Calculated properties

When a (10$\bar{1}$0)-oriented wurtzite InP surface (14.6 Å film) is calculated with PBEsol+D3(BJ) (remark: doubtful: it includes the strain energy of another functional's geometry), the surface energy is 0.82 J/m2. As measured, InP (F-43m) has a surface energy of 0.86 J/m² (single crystal, (110) face, indentation bend fracture).
We ran PBEsol on a (110)-oriented Pt2Mo-type MoNi$_2$ surface (6.3 Å film) and found that its surface energy is 2.58 J/m2.
When a (10$\bar{1}$0)-oriented ZrTa$_2$C$_3$ surface in P$\bar{3}$m1, No. 164 (8.4 Å film) is calculated with PBE, the surface energy is 3.53 J/m2.
When a (11$\bar{2}$0)-oriented MgHgZnS$_3$ surface in P3m1, No. 156 (7.9 Å film) is calculated with PBE, the surface energy is 0.41 J/m2.
When a (001)-oriented SnS$_2$ surface in Fd$\bar{3}$m, No. 227 (10.3 Å film) is calculated with LAK (remark: doubtful: it includes the strain energy of another functional's geometry), the surface energy is 0.38 J/m2.
When a (110)-oriented Ti$_2$HgSn surface in Pmmm, No. 47 (9.7 Å film) is calculated with PET-OMat-S (machine-learned potential), the surface energy is 0.94 J/m2.
We ran PBEsol on the (0001) surface of α-Zr in P63/mmc (12.9 Å film) and found that its surface energy is 1.73 J/m2. Experimentally, Zr (α (hcp), P63/mmc) has a mean surface energy of 1.9 J/m².
We ran r²SCAN on a (100)-oriented CdZn$_2$S$_2$Se surface in I$\bar{4}$m2, No. 119 (7.9 Å film) and found that its surface energy is 0.45 J/m2.
When a (110)-oriented alpha′-CoFe surface (11.9 Å film) is calculated with PBEsol, the surface energy is 2.63 J/m2.
We ran r²SCAN on a (100)-oriented In$_5$P$_3$Bi$_2$ surface in I$\bar{4}$m2, No. 119 (6.6 Å film) (remark: doubtful: it includes the strain energy of another functional's geometry) and found that its surface energy is 0.50 J/m2.
We ran MACE-MPA-0 (machine-learned potential) on a (001)-oriented rock-salt HfN surface in Fm$\bar{3}$m, No. 225 (9.1 Å film) and found that its surface energy is 1.36 J/m2.
We ran PBE on the (11-20) surface of NaNCO in R3m (3.5 Å film) (remark: doubtful: it includes the strain energy of another functional's geometry) and found that its surface energy is 0.24 J/m2.